DFT results

* HgZn2BeSe4 in I-42m, tetragonal, carriers: electrons: PBEsol, with HSE06's band energies electron mobility μe along the most favorable axis, from full electron–phonon matrix elements 600 cm²/Vs, μe ⊥ c (tetragonal, trigonal or hexagonal) 600 cm²/Vs, electron mobility μn parallel to c (tetragonal, trigonal or hexagonal symmetry) 440 cm²/Vs, μ(m*_DOS/m0)^(3/2) for electrons 33 cm²/Vs, momentum relaxation time τm of electrons 51 fs, absolute value of the Seebeck coefficient S at n = 10¹⁸ cm⁻³ (n-type, same model) 240 μV K⁻¹
* TlTmTe2 in R-3m, carriers: electrons: PBEsol, with HSE06's band energies electron mobility μe along the most favorable axis, from full electron–phonon matrix elements 58 cm²/Vs, μe ⊥ c (tetragonal, trigonal or hexagonal) 58 cm²/Vs, electron mobility μn parallel to c (tetragonal, trigonal or hexagonal symmetry) 39 cm²/Vs, μw (n-type) 210 cm²/Vs, momentum relaxation time τm of electrons 18 fs, absolute value of the Seebeck coefficient S at n = 10¹⁸ cm⁻³ (n-type, same model) 560 μV K⁻¹